Crystal & Symmetry & System & Functional & Result \\
\hline
intermetallic AuZn4Ga & P4/mmm & - & HISS & DOS near E_F (about ±0.4 eV) 0.168 states/eV per atom \\
ordered Ta0.625Nb0.375C & P4/mmm & - & SOGGA & DOS near E_F (about ±0.4 eV) 0.326 states/eV per atom \\
intermetallic MnCo2Al & Fm-3m & Cu atom occupying a Co lattice site, 6.25% Cu doping & mBEEF & DOS near E_F (about ±0.4 eV) 0.522 states/eV per atom; spin polarization ratio near the Fermi energy 46.31 %; M_tot per cell 34.18 μ_B; largest atomic spin magnetic moment 3.013 μ_B \\
C2InSSc4 & P-6m2 & - & r²SCAN & DOS near E_F (about ±0.4 eV) 0.275 states/eV per atom \\